[r2SCAN] Sc3RuAg2 [#123]: formation energy per atom = -0.45 eV per atom
[r2SCAN] Co4Hf2Si3Ge [Amm2]: formation energy per atom = -0.61 eV per atom
[optB86b-vdW] SnN2 [#205] (remark: doubtful: it includes the strain energy of another functional's geometry): formation energy per atom = 0.23 eV per atom
[LDA] Al3GaSb2As2 [#35]: formation energy per atom = -0.26 eV per atom
[SevenNet-0 (machine-learned potential)] TiNbTa4Ni2Al16 [#42]: formation energy per atom = -0.37 eV per atom
[LDA] GaAlCl4 [#14] (remark: doubtful: it includes the strain energy of another functional's geometry): formation energy per atom = -1.43 eV per atom
[LDA] Sr4S3 [R-3m] (remark: doubtful: it includes the strain energy of another functional's geometry): formation energy per atom = -1.93 eV per atom
[r2SCAN] InGa4As5 [#119]: formation energy per atom = -0.43 eV per atom
[LDA] In3Ga3P2As4 [#6] (remark: doubtful: it includes the strain energy of another functional's geometry): formation energy per atom = -0.25 eV per atom
[PBEsol] FeCo2Ge2 [#51]: formation energy per atom = -0.22 eV per atom
[r2SCAN] TiSi2C3 [#44]: formation energy per atom = -0.24 eV per atom
[r2SCAN] Sr2Cu3O5 [#71]: formation energy per atom = -1.67 eV per atom
[HSE06] LaIn2BiSe4 [P2/m]: formation energy per atom = -0.95 eV per atom
[AM05] Mg2Cd2S3Se [P4/mmm]: formation energy per atom = -0.93 eV per atom
[r2SCAN] V3Mo2Cr4 [P-3m1]: formation energy per atom = 0.05 eV per atom
[r²SCAN+D3(BJ)] Cs5H4Br [#12]: formation energy per atom = -0.65 eV per atom
[r²SCAN+rVV10] Na2ReI6 [#162] (remark: not the ground state): formation energy per atom = -0.92 eV per atom
[BEEF-vdW] Sb4Te3 [#166]: formation energy per atom = -0.09 eV per atom
[HSE06] LaRuFeSi2 [#119] (remark: doubtful: it includes the strain energy of another functional's geometry): formation energy per atom = -0.56 eV per atom
[HSE06] Ta4Pt4AlIn3 [#215]: formation energy per atom = -0.62 eV per atom
[rev-vdW-DF2] Cs2AgPbCl6 [#225] (remark: doubtful: it includes the strain energy of another functional's geometry): formation energy per atom = -1.47 eV per atom
[MACE-MPA-0 (machine-learned potential)] Ag2PbBr4 [#12]: formation energy per atom = -0.74 eV per atom
[PET-OMat-S (machine-learned potential)] RuCu4Au4 [#139] (remark: doubtful: it relaxed to a cell whose proportions differ from the given one's by over 8%): formation energy per atom = 0.12 eV per atom
[HSE06] CaRhAsF [#129] (remark: doubtful: it includes the strain energy of another functional's geometry): formation energy per atom = -2.10 eV per atom
[SevenNet-l3i5 (machine-learned potential)] Lu2Cu2Co2As3P [C2]: formation energy per atom = -0.59 eV per atom
[r²SCAN+D3(BJ)] WMo2SSe5 [#8], two-dimensional (2D) nanosheet, 1L: formation energy per atom = -0.68 eV per atom
[PBEsol] Ru2B3C [#42]: formation energy per atom = 0.02 eV per atom
[PBEsol] CaLa2RhS5O [#1]: formation energy per atom = -1.77 eV per atom
[r2SCAN] LaNi4In6 [#121]: formation energy per atom = -0.35 eV per atom
[LDA] Mo2Se3Te [#6], two-dimensional (2D) nanosheet, 1L (remark: doubtful: it includes the strain energy of another functional's geometry): formation energy per atom = -0.49 eV per atom
[MS-PBEl] Sc3As2S [#71] (remark: doubtful: it includes the strain energy of another functional's geometry): formation energy per atom = -1.61 eV per atom
[PBEsol] In2AlGa2P4As [Cm]: formation energy per atom = -0.33 eV per atom